Q: What does HSE06 give for cubic MgHfRuCu in F-43m?
A: The min. optical phonon freq. at Γ (imag. as negative) is 146.7 cm-1.

Task: estimate the SCAN+rVV10 result for orthorhombic CaRu2GeP in Fmm2.
Answer: mean density of states in a window of roughly ±0.4 eV centred on EF 0.418 states/eV per atom

Task: estimate the PBEsol result for rhombohedral potassium iododichloride in R-3m.
Answer: Debye temperature from elastic wave velocities 112.2 K

Q: What does PET-OMat-S (machine-learned potential) give for tetragonal SrAgAuGe2 in I-4m2?
A: The formation enthalpy is -0.43 eV atom⁻¹.

Task: estimate the HSE06+BSE result for tetragonal Sr2AlO3H in I4mm (3 GPa).
Answer: binding energy Eb of the lowest-energy direct exciton 0.627 eV, lowest bright exciton energy 5.322 eV and refractive index at 589 nm including excitonic effects 2.028

Q: What does r2SCAN give for tetragonal TiAu4 in I4/m (ε = +1.5% along [100], all other strain components zero)?
A: The min. optical phonon freq. at Γ (imag. as negative) is 61.38 cm-1.

Task: estimate the PET-OMat-S (machine-learned potential) result for MoVB4 in Immm.
Answer: bulk modulus B0 273 GPa

Task: estimate the optB86b-vdW result for trigonal CMo2 in P-3m1.
Answer: mean density of states in a window of roughly ±0.4 eV centred on EF 0.523 states/eV per atom

Task: estimate the rev-vdW-DF2 result for monoclinic Bi2InSe4Cl in C2/m.
Answer: calculated bandgap energy 0.92 eV

Task: estimate the r²SCAN+SOC result for monoclinic InGaSbP in Cm (remark: doubtful: it includes the strain energy of another functional's geometry).
Answer: ΔH_mix relative to InGaP2 (Cm) and InGaSb2 (Cm) 49.36 meV atom⁻¹

Q: What does HSE06 give for trigonal Au2CrO2 in P-3m1 ((0001) in-plane biaxial strain of -0.5%)?
A: The spin polarization near the Fermi level is 77.22 %, the maximum atom-resolved spin moment is 2.573 μ_B, the strain energy per atom is 0.631 meV atom⁻¹ and the average in-plane stress (σxx + σyy)/2 (tensile > 0) is -1.462 GPa.

Task: estimate the HSE06 result for trigonal Cs2PdF6 in P-3m1.
Answer: formation enthalpy -2.21 eV atom⁻¹

Q: What does r²SCAN+SOC give for hexagonal LuAgSn in P6_3mc (fixed ScAgSn cell)?
A: The mean density of states in a window of roughly ±0.2 eV centred on EF is 0.140 states/eV per atom.

Q: What does HSEsol give for Sc3In3ZrSe8 in R-3m?
A: The calculated minimum vertical band gap is 0.442 eV.

Q: What does WC give for tetragonal HfZrCu in I4mm?
A: The mean density of states in a window of roughly ±0.2 eV centred on EF is 0.547 states/eV per atom and the mean Fermi speed is 4.004 10⁵ m/s.

Q: What does r2SCAN give for monoclinic Sn2HfGeAs4 in Cm?
A: The electron effective mass m* is 0.63 m_e.